{"formula": "AlEt3 adsorbed on fluorinated monoclinic ZrO2(-111), with 18.0 F per nm²", "case": "coverage 0.75 per nm², intact", "xc": "r²SCAN+rVV10", "remark": "partly dissociated, with a bond stretched by over 18%; the surface is metastable, as it has a lower form; a bond of the surface opens", "shortest bond from adsorbate C to surface Zr [Å]": 2.34, "shortest bond from adsorbate Al to surface F [Å]": 1.82, "largest change in Al-C bond length on adsorption [Å]": 0.423, "largest change in C-C bond length on adsorption [Å]": -0.013}